First-principles data

r2SCAN run on In3Ga3Sn (R-3) finished: absorption of a small sphere in water (400 to 700 nm) = 4.2 μm²/μm³, absorption of a small sphere in water (700 to 1350 nm) = 1.2 μm²/μm³
r2SCAN run on Sc4WRu5 (P4/mmm) finished: absorption of a small sphere in water (400 to 700 nm) = 12 μm²/μm³, absorption of a small sphere in water (700 to 1350 nm) = 5.6 μm²/μm³
r2SCAN run on TbIrIn (P-62m) finished: absorption of a small sphere in water (400 to 700 nm) = 15 μm²/μm³, absorption of a small sphere in water (700 to 1350 nm) = 5.5 μm²/μm³
r2SCAN run on ordered Sr0.5Ca1.5Ga (Pmc21) finished: absorption of a small sphere in water (400 to 700 nm) = 28 μm²/μm³, absorption of a small sphere in water (700 to 1350 nm) = 6.4 μm²/μm³
r2SCAN run on YZrTaN3 (P21/m) finished: absorption of a small sphere in water (400 to 700 nm) = 15 μm²/μm³, absorption of a small sphere in water (700 to 1350 nm) = 8.3 μm²/μm³
r2SCAN run on LaRhZn2 (Cmcm) finished: absorption of a small sphere in water (400 to 700 nm) = 16 μm²/μm³, absorption of a small sphere in water (700 to 1350 nm) = 6.0 μm²/μm³
r2SCAN run on Zr2NbRu5B2 (P4/mbm) finished: absorption of a small sphere in water (400 to 700 nm) = 6.8 μm²/μm³, absorption of a small sphere in water (700 to 1350 nm) = 2.2 μm²/μm³
r2SCAN run on TaNiRuZn (I-4m2) finished: absorption of a small sphere in water (400 to 700 nm) = 10 μm²/μm³, absorption of a small sphere in water (700 to 1350 nm) = 4.3 μm²/μm³
r2SCAN run on Ti4CuZn (P4/mmm) finished: absorption of a small sphere in water (400 to 700 nm) = 15 μm²/μm³, absorption of a small sphere in water (700 to 1350 nm) = 4.1 μm²/μm³
r2SCAN run on Ni2NbIn (Fm-3m) finished: absorption of a small sphere in water (400 to 700 nm) = 8.1 μm²/μm³, absorption of a small sphere in water (700 to 1350 nm) = 5.3 μm²/μm³
r2SCAN run on MnFe2Rh3 (P4/mmm) finished: absorption of a small sphere in water (400 to 700 nm) = 9.9 μm²/μm³, absorption of a small sphere in water (700 to 1350 nm) = 3.6 μm²/μm³
r2SCAN run on Mg2Pd3 (P4/mmm) finished: absorption of a small sphere in water (400 to 700 nm) = 25 μm²/μm³, absorption of a small sphere in water (700 to 1350 nm) = 4.9 μm²/μm³
r2SCAN+rVV10 run on SnBi3 (Pmmn) finished: absorption of a small sphere in water (400 to 700 nm) = 6.6 μm²/μm³, absorption of a small sphere in water (700 to 1350 nm) = 1.8 μm²/μm³
r2SCAN run on Ti4TaNb2 (P-1) finished: absorption of a small sphere in water (400 to 700 nm) = 15 μm²/μm³, absorption of a small sphere in water (700 to 1350 nm) = 4.3 μm²/μm³
r2SCAN run on ScHf3Ni4 (Pm) finished: absorption of a small sphere in water (400 to 700 nm) = 15 μm²/μm³, absorption of a small sphere in water (700 to 1350 nm) = 5.6 μm²/μm³
r2SCAN run on SrAg2ZnGa (Imm2) finished: absorption of a small sphere in water (400 to 700 nm) = 23 μm²/μm³, absorption of a small sphere in water (700 to 1350 nm) = 3.8 μm²/μm³
r2SCAN run on Ni5GaAl4 (P4/mmm) finished: absorption of a small sphere in water (400 to 700 nm) = 20 μm²/μm³, absorption of a small sphere in water (700 to 1350 nm) = 10 μm²/μm³
r2SCAN run on CaIrPtSi2 (I-4m2) finished: absorption of a small sphere in water (400 to 700 nm) = 20 μm²/μm³, absorption of a small sphere in water (700 to 1350 nm) = 5.2 μm²/μm³
r2SCAN run on ZrRhPdAu (Pmmm) finished: absorption of a small sphere in water (400 to 700 nm) = 6.5 μm²/μm³, absorption of a small sphere in water (700 to 1350 nm) = 1.6 μm²/μm³
r2SCAN run on Hf3Rh2Al3 (P-62m) finished: absorption of a small sphere in water (400 to 700 nm) = 14 μm²/μm³, absorption of a small sphere in water (700 to 1350 nm) = 4.1 μm²/μm³
r2SCAN run on YRu4Sn6 (I-42m) finished: absorption of a small sphere in water (400 to 700 nm) = 9.3 μm²/μm³, absorption of a small sphere in water (700 to 1350 nm) = 3.7 μm²/μm³
r2SCAN run on SrGaGe (Imm2) finished: absorption of a small sphere in water (400 to 700 nm) = 13 μm²/μm³, absorption of a small sphere in water (700 to 1350 nm) = 11 μm²/μm³
r2SCAN run on Pd9InSn2 (P4/mmm) finished: absorption of a small sphere in water (400 to 700 nm) = 14 μm²/μm³, absorption of a small sphere in water (700 to 1350 nm) = 2.8 μm²/μm³
r2SCAN run on Sc2InSe4 (Cmcm) finished: absorption of a small sphere in water (400 to 700 nm) = 7.4 μm²/μm³, absorption of a small sphere in water (700 to 1350 nm) = 3.2 μm²/μm³